[HSE] Hg3S2O6 [P-1]: computed E_g = 2.0 eV
[Meep, on r2SCAN] B6 Mo1 Sc1 W1 [R3m], gap: HSE06, wavelength: 193, period: 100, width: 30, height: 150: wire-grid extinction ratio (ER) at λ = 193 nm = 26.8 dB, transmission of the wire grid at 193 nm = 28 %
[a model fitted to full electron-phonon transport (PBEsol, on bands fitted to HSE06's)] half-Heusler NbFeSb, carriers: electrons: optimal orientation-averaged n-type S²σ from a model fitted to full e-ph matrix elements = 42 μW/(cm K²)
[r2SCAN+rVV10] As3 Sb1 [R3]: cell volume per atom = 26 Å³/atom
[r2SCAN+U] Fe3 Mn1 O5 [Cmcm]: computed E_g = 1.3 eV
[r²SCAN] Li2 S3 Si1 [Cmc2_1]: mass density = 1.95 g cm⁻³, energy above the lowest-energy combination of other phases = -10 meV/atom, cohesive energy of the solid = 3.98 eV/atom [measured: density 1.97 g/cm³ (equilibrium orthorhombic, calculated from lattice parameters)]
[an optimally tuned hybrid with spin-orbit coupling] Al1 La1 O3 [Imma]: computed E_g = 5.9 eV [measured: Al1 La1 O3 (perovskite): band gap 5.6 eV (d-state bandgap)]
[r2SCAN+U] Cr3 O6 Ti1 [P1]: ΔH_f = -2.6 eV/atom
[r²SCAN] O3 Si1 Zn1 [R3c]: net magnetic moment μ = 0.0 μ_B/atom
[Boltzmann equation in PET-MAD, on a structure that the potential relaxed and DFT didn't] Hf1 O4 Sn1 [Cmmm], temperature: 300: orientationally averaged κ_ph at room temperature from the BTE with MLIP force constants = 31.89 W/(m·K), largest principal value of the lattice thermal conductivity tensor at room temperature (machine learning interatomic potential, phonon BTE) = 44.56 W/(m·K), κ_L along the lowest-κ direction at room temperature (MLIP, BTE) = 24.59 W/(m·K), anisotropy factor κ_lat(max)/κ_lat(min) at room temperature from the BTE with MLIP force constants = 1.81, mean phonon thermal conductivity κ_ph at room temperature for isotopically pure material (Boltzmann transport, machine-learned force field) = 32.53 W/(m·K), mean relative phonon linewidth at room temperature (BTE, machine-learning potential) = 1.03 %
[HSE] Bi6 O12 Pb1 [P-1]: computed E_g^dir = 1.95 eV, computed band gap with SOC = 1.82 eV
[HSE] Ac1 Bi1 O4 [Cmc2_1]: cell volume per atom = 15 Å³/atom
[Boltzmann equation in r2SCAN, with Pt's mass set to 75] post-perovskite CaPtO3, temperature: 300, mass of: Pt, mass: 75.0: directionally averaged κ_L at room temperature from the r2SCAN phonon BTE with one element's mass altered = 26.42 W/(m·K), largest eigenvalue of κ_lat (r2SCAN, phonon BTE, T = 300 K, one element's mass altered) = 44.70 W/(m·K), minimum over directions of the lattice thermal conductivity κ_l at room temperature from r2SCAN Boltzmann transport with mass substitution on one element = 13.62 W/(m·K), κ_L,max/κ_L,min at room temperature (r²SCAN, BTE, mass of one element modified) = 3.28, isotopically pure average lattice thermal conductivity at room temperature (r2SCAN, BTE, one element's mass changed) = 26.90 W/(m·K), mean phonon Γ/ω at room temperature (r2SCAN BTE, atomic mass of one species altered) = 0.67 %
[r2SCAN, with independent particles] La1 S1 Sb1 Th1 [R3m], gap: HSE06, wavelength: 193, period: 100, width: 30, height: 150: Re(ñ) of the film at 193 nm = 2.04, film extinction coefficient at 193 nm = 1.91
[HSE] Bi1 Cs2 O6 V1 [P2_12_12_1]: computed E_g^dir = 4.20 eV
[HSE] F3 N1 [P-3]: computed E_g = 8.8 eV
[r²SCAN] Cs2MoSiN4 [F-43m], (110) surface: valence band maximum below the vacuum level = 2.6 eV
[GGA-PBEsol] N6 Zn1 Zr4 [C2/m], (11-1) face: specific surface energy = 1.3 J/m^2
[Boltzmann equation in r2SCAN] F2 O5 Sc4 [I4cm], temperature: 300: average frequency-normalised phonon broadening at room temperature at the r2SCAN level = 12.5 %
[r²SCAN] Co2 Fe3 Sn1 [P-3m1]: mass density = 8.74 g cm⁻³, energy above the lowest-energy combination of other phases = 133 meV/atom, cohesive energy of the solid = 4.46 eV/atom, DOS at E_F = 0.40 per eV per atom
[HSEsol] Cs2 S1 Te2 [Pnma]: computed E_g = 1.8 eV
[r²SCAN] La2 O2 Zn1 [I4/mmm]: transparency bandwidth above the lowest plasmon energy = 0.00 eV, width of the photon-energy interval showing hyperbolic behaviour = 0.08 eV, C* = 15, CIELAB L* = 56, CIE a* = -13, b* component in CIE L*a*b* color space = 7
[Boltzmann equation in r2SCAN+U] Mg4 O5 V1 [I4/m], temperature: 300: average phonon linewidth-to-frequency ratio at room temperature from the Boltzmann transport equation with r2SCAN+U = 0.67 %, off-diagonal share of the phonon thermal conductivity at room temperature in an r2SCAN+U BTE calculation = 1.66 %
[r²SCAN] Hf6 Pb1 Pt1 [Pm-3]: computed E_g = 0.0 eV